First-principles data

wurtzite AlN (space group No. 186) (-0.5% (10$\bar{1}$0) biaxial strain) was studied in HSE06+D3(BJ), where its calculated band gap equals 5.58 eV. Experimentally, unstrained AlN (P63mc) has a band gap of 5.9 eV.

Within r²SCAN, AlBaGeH (space group No. 156) (+2% (0001) biaxial strain) is found to have a calculated band gap of 0.94 eV.